Computed values

YRhWO6 (#4) by r2SCAN → theoretical density 6.25 g/cm^3, energy above the lowest-energy combination of other phases 127 meV atom⁻¹, E_coh per atom 6.15 eV atom⁻¹
ordered In0.25Ga0.75N (#121) by r2SCAN → theoretical density 6.40 g/cm^3, energy above the lowest-energy combination of other phases 38 meV atom⁻¹, E_coh per atom 4.24 eV atom⁻¹
Na2CoSn5 (#122) by r2SCAN → theoretical density 5.40 g/cm^3, energy above the lowest-energy combination of other phases 140 meV atom⁻¹, E_coh per atom 2.91 eV atom⁻¹
CoMnGaCrN4 (#156) by r2SCAN → theoretical density 6.20 g/cm^3, energy above the lowest-energy combination of other phases 96 meV atom⁻¹, E_coh per atom 4.61 eV atom⁻¹, density of states at the Fermi level 0.30 per eV per atom
Ge3As6S (#14) by r²SCAN+rVV10 → theoretical density 4.77 g/cm^3, energy above the lowest-energy combination of other phases 26 meV atom⁻¹, E_coh per atom 3.45 eV atom⁻¹
Sr2WO4S (#127) by r2SCAN → theoretical density 5.82 g/cm^3, energy above the lowest-energy combination of other phases 285 meV atom⁻¹, E_coh per atom 5.73 eV atom⁻¹, density of states at the Fermi level 0.13 per eV per atom
NiTh3SiO5 (P4/nmm) by r2SCAN → theoretical density 9.46 g/cm^3, E_coh per atom 7.44 eV atom⁻¹, density of states at the Fermi level 0.229 per eV per atom
cubic BaCl2 (Fm-3m) by r²SCAN+rVV10 → theoretical density 3.57 g/cm^3, energy above the lowest-energy combination of other phases 15 meV atom⁻¹, E_coh per atom 4.63 eV atom⁻¹; vs measured: BaCl2 (Pnma): cohesive energy = 1282 kJ/mol (298 K, standard enthalpy of atomisation); BaCl2 (orthorhombic, Pnma): density = 3.86 g/cm³ (298 K)
Mg4Ti3VN8 (#166) by r2SCAN → theoretical density 4.35 g/cm^3, energy above the lowest-energy combination of other phases 23 meV atom⁻¹, E_coh per atom 5.45 eV atom⁻¹, density of states at the Fermi level 0.11 per eV per atom
Co2N (Pnnm) by r2SCAN → theoretical density 7.97 g/cm^3, energy above the lowest-energy combination of other phases 197 meV atom⁻¹, E_coh per atom 4.56 eV atom⁻¹, density of states at the Fermi level 0.30 per eV per atom; vs measured: density = 7.66 g/cm³ (X-ray density)
K2TlBi2F10 (#47) by r2SCAN → theoretical density 6.02 g/cm^3, energy above the lowest-energy combination of other phases 35 meV atom⁻¹, E_coh per atom 3.75 eV atom⁻¹
CrHfO5 (C2221) by r²SCAN+rVV10 → theoretical density 5.91 g/cm^3, energy above the lowest-energy combination of other phases 19 meV atom⁻¹, E_coh per atom 6.13 eV atom⁻¹
LaSmSiO5 (#14) by r2SCAN → theoretical density 5.82 g/cm^3, energy above the lowest-energy combination of other phases 11 meV atom⁻¹; vs measured: density = 6.1 g/cm³ (solid solution)
VO2F (Cc) by r2SCAN → theoretical density 3.48 g/cm^3, energy above the lowest-energy combination of other phases 3 meV atom⁻¹, E_coh per atom 5.45 eV atom⁻¹
AsTeF (P4/nmm) by r²SCAN+rVV10 → theoretical density 5.09 g/cm^3, energy above the lowest-energy combination of other phases 216 meV atom⁻¹, E_coh per atom 2.96 eV atom⁻¹, density of states at the Fermi level 0.07 per eV per atom
FeSc2TaS6 (#193) by r²SCAN+rVV10 → theoretical density 4.21 g/cm^3, energy above the lowest-energy combination of other phases 137 meV atom⁻¹, E_coh per atom 5.47 eV atom⁻¹, density of states at the Fermi level 0.30 per eV per atom
GdRu3B2 (P6/mmm) by r2SCAN → theoretical density 10.14 g/cm^3, energy above the lowest-energy combination of other phases 6 meV atom⁻¹, E_coh per atom 6.37 eV atom⁻¹, density of states at the Fermi level 0.62 per eV per atom
TaFe2Rh (P4/nmm) by r2SCAN → theoretical density 12.03 g/cm^3, energy above the lowest-energy combination of other phases 27 meV atom⁻¹, E_coh per atom 5.92 eV atom⁻¹, density of states at the Fermi level 0.52 per eV per atom
ZnHfN (#156) by r2SCAN → theoretical density 10.72 g/cm^3, energy above the lowest-energy combination of other phases 69 meV atom⁻¹, E_coh per atom 5.42 eV atom⁻¹, density of states at the Fermi level 0.19 per eV per atom
Mo3Al4B2 (#12) by r2SCAN → theoretical density 6.04 g/cm^3, energy above the lowest-energy combination of other phases 42 meV atom⁻¹, E_coh per atom 5.25 eV atom⁻¹, density of states at the Fermi level 0.18 per eV per atom
La5Ni2As (#14) by r2SCAN → theoretical density 6.76 g/cm^3, energy above the lowest-energy combination of other phases 54 meV atom⁻¹, E_coh per atom 4.54 eV atom⁻¹, density of states at the Fermi level 0.93 per eV per atom
Cu5AlO3S (Cmc21), no spin by r²SCAN+rVV10 → theoretical density 5.52 g/cm^3, E_coh per atom 4.59 eV atom⁻¹
BiNbO5 (#14) by r²SCAN+rVV10 → theoretical density 7.21 g/cm^3, energy above the lowest-energy combination of other phases 160 meV atom⁻¹, E_coh per atom 5.23 eV atom⁻¹
GaGeO3 (#162), spin-paired calculation by r2SCAN → theoretical density 5.08 g/cm^3, E_coh per atom 4.87 eV atom⁻¹